Simulation summary

r2SCAN+rVV10 predicts that a Ta atom (bonded to 5 Br, and to O of the surface) of intact adsorbed TaBr5 on hydroxylated α-cristobalite SiO2(101) (single silanols, 4.9 OH/nm²) (adsorbed at a surface density of 0.61 × 10¹⁴ per cm²) has a shortest bond length Ta-Br of 2.40 Å, a longest bond length Ta-Br of 2.52 Å, a bond length Ta-O (to the surface) of 2.33 Å and a height above the adsorbate-free surface's top heavy atom of 2.0 Å.